Calculated properties

crystal & system & theory & remark & result \\
\hline
Mo(110) surface with a 1/2 ML (2×1) oxygen overlayer in threefold sites & Hf atom (in C13H17HfO; bonded to O and 10 C, and to O of the surface) of reacted Hf(MeCp)2Me(OMe) (split into C13H17HfO (on Mo and O) and CH3 (on Mo)), θ = 0.55 nm⁻² & r2SCAN ΔSCF on r2SCAN+rVV10 geometries & its lab check passed, but had no case like this; its calibration, in a metal, may not carry over; other products may be lower; less sure for a transition metal in a compound & E$_{B}$(Hf 4f7/2) (E$_{F}$ = 0, calibrated to one experimental line) 16.22 eV \\
amorphous HfO$_{2}$ with 6.7 OH groups/nm² & surface Hf atom (bonded to 6 O, and to F of the adsorbate; 3.3 Å below the adsorbate-free surface's top heavy atom) beside intact adsorbed SF4, θ = 0.84 nm⁻² & r2SCAN ΔSCF on r2SCAN+rVV10 geometries & its lab check passed, but had no case like this; one small patch, and a learned potential made the glass; its calibration, in a metal, may not carry over; less sure for a transition metal in a compound & BE(Hf 4f7/2) relative to E$_{vac}$ of the surface prior to adsorption (single-line experimental calibration) 20.87 eV \\
hydroxylated monoclinic ZrO$_{2}$(-111) surface (4.5 bridging OH/nm²) & Hf atom (bonded to 4 O, and to 2 O of the surface) of intact adsorbed Hf(OMe)4, θ = 0.75 nm⁻² & r2SCAN ΔSCF on r2SCAN+rVV10 geometries & its lab check passed, but had no case like this; its calibration, in a metal, may not carry over; a bond of the surface opens; less sure for a transition metal in a compound & BE(Hf 4f7/2) relative to E$_{vac}$ of the surface prior to adsorption (single-line experimental calibration) 20.93 eV \\
amorphous Ta$_{2}$O$_{5}$ with 4.7 OH groups/nm² & Hf atom (in C4H12HfN2; bonded to 2 N, and to 3 O of the surface) of the adsorbed product of the step O-H* + O-Hf(NMe2)3* → (O)2Hf(NMe2)2* + HNMe2 (earlier: Hf(NMe2)4 binds at O-H and loses NMe2 as HNMe2), θ = 0.79 nm⁻² & PBEsol ΔSCF on r2SCAN+rVV10 geometries & its lab check passed, but had no case like this; one small patch, and a learned potential made the glass; the surface is metastable, as it has a lower form; its calibration, in a metal, may not carry over; the product may have lower forms; less sure for a transition metal in a compound & BE(Hf 4f7/2) relative to E$_{vac}$ of the surface prior to adsorption (single-line experimental calibration) 20.18 eV \\